Simulation summary

Formula & System & Functional & Remark & Fermi-contact hyperfine coupling a for silicon-29 [MHz] & Anisotropic part b of the silicon-29 hyperfine interaction (where A∥ = a + 2b) [MHz] \\
\hline
Si & interstitial Cr atom, charge +1, spin 5/2, about Td symmetry, nucleus: Si with 4 Si at 2.35 to 2.36 Å, 5.95 Å from the atom with the most spin, mean of 12 alike & PBEsol on HSE06 geometries & the isotropic part lacks core polarization & -1.93 & -0.21 \\